Calculated properties

DFT-r2SCAN run on Mg3Ag4Ge (space group I4/mmm) finished: plasma frequency ωp = 5.98 eV, RMS Fermi velocity = 10.5 ×10⁵ m/s, ρ·λ = 15.3 ×10⁻¹⁶ Ω m²
DFT-r2SCAN run on Sc6MgAl5 (space group Cmmm) finished: plasma frequency ωp = 3.08 eV, RMS Fermi velocity = 4.13 ×10⁵ m/s, ρ·λ = 22.4 ×10⁻¹⁶ Ω m², min. plasma freq. = 2.76 eV, largest intraband plasma frequency = 3.33 eV, resistivity–mean free path product along the best axis = 19.9 ×10⁻¹⁶ Ω m²
DFT-r2SCAN run on Sc2Ni6Ga (space group C2/m) finished: plasma frequency ωp = 3.10 eV, RMS Fermi velocity = 2.81 ×10⁵ m/s, ρ·λ = 15.4 ×10⁻¹⁶ Ω m², min. plasma freq. = 2.69 eV, largest intraband plasma frequency = 3.49 eV, resistivity–mean free path product along the best axis = 13.0 ×10⁻¹⁶ Ω m²
DFT-r2SCAN run on Zr2Pd9Au (space group P4/mmm) finished: plasma frequency ωp = 3.84 eV, RMS Fermi velocity = 5.79 ×10⁵ m/s, ρ·λ = 21.8 ×10⁻¹⁶ Ω m², min. plasma freq. = 1.87 eV, largest intraband plasma frequency = 4.52 eV, resistivity–mean free path product along the best axis = 16.1 ×10⁻¹⁶ Ω m²
DFT-r2SCAN run on Ba2MgAg3Ga4 (space group P-4m2) finished: plasma frequency ωp = 4.21 eV, RMS Fermi velocity = 5.17 ×10⁵ m/s, ρ·λ = 15.5 ×10⁻¹⁶ Ω m², min. plasma freq. = 3.07 eV, largest intraband plasma frequency = 4.68 eV, resistivity–mean free path product along the best axis = 12.1 ×10⁻¹⁶ Ω m²
DFT-r2SCAN run on ordered Hf1.5Zr0.5Ag (space group P4mm) finished: plasma frequency ωp = 3.53 eV, RMS Fermi velocity = 4.91 ×10⁵ m/s, ρ·λ = 21.0 ×10⁻¹⁶ Ω m², min. plasma freq. = 3.28 eV, largest intraband plasma frequency = 3.65 eV, resistivity–mean free path product along the best axis = 19.4 ×10⁻¹⁶ Ω m²
DFT-r2SCAN run on Zr3Rh2Au (space group P4/mmm) finished: plasma frequency ωp = 5.11 eV, RMS Fermi velocity = 4.50 ×10⁵ m/s, ρ·λ = 9.01 ×10⁻¹⁶ Ω m², min. plasma freq. = 2.80 eV, largest intraband plasma frequency = 5.94 eV, resistivity–mean free path product along the best axis = 6.80 ×10⁻¹⁶ Ω m²
DFT-r2SCAN run on FeCo (space group C2/m) finished: plasma frequency ωp = 6.96 eV, RMS Fermi velocity = 6.58 ×10⁵ m/s, ρ·λ = 8.37 ×10⁻¹⁶ Ω m², min. plasma freq. = 6.88 eV, largest intraband plasma frequency = 7.11 eV, resistivity–mean free path product along the best axis = 7.91 ×10⁻¹⁶ Ω m²
r2SCAN+rVV10 run on Y5Te6 (space group C2/m) finished: plasma frequency ωp = 3.72 eV, RMS Fermi velocity = 6.11 ×10⁵ m/s, ρ·λ = 22.7 ×10⁻¹⁶ Ω m², min. plasma freq. = 3.44 eV, largest intraband plasma frequency = 4.03 eV, resistivity–mean free path product along the best axis = 19.8 ×10⁻¹⁶ Ω m²
DFT-r2SCAN run on PaPt6In (space group P4/mmm) finished: plasma frequency ωp = 1.22 eV, RMS Fermi velocity = 4.30 ×10⁵ m/s, ρ·λ = 149 ×10⁻¹⁶ Ω m², min. plasma freq. = 1.05 eV, largest intraband plasma frequency = 1.30 eV, resistivity–mean free path product along the best axis = 130 ×10⁻¹⁶ Ω m²
DFT-r2SCAN run on Mg2Pt2ZnSi (space group Ibam) finished: plasma frequency ωp = 4.91 eV, RMS Fermi velocity = 6.72 ×10⁵ m/s, ρ·λ = 14.9 ×10⁻¹⁶ Ω m², min. plasma freq. = 3.94 eV, largest intraband plasma frequency = 5.61 eV, resistivity–mean free path product along the best axis = 11.4 ×10⁻¹⁶ Ω m²
DFT-r2SCAN run on Cu14AuAs (space group Amm2) finished: plasma frequency ωp = 5.26 eV, RMS Fermi velocity = 6.48 ×10⁵ m/s, ρ·λ = 12.3 ×10⁻¹⁶ Ω m², min. plasma freq. = 4.99 eV, largest intraband plasma frequency = 5.61 eV, resistivity–mean free path product along the best axis = 10.8 ×10⁻¹⁶ Ω m²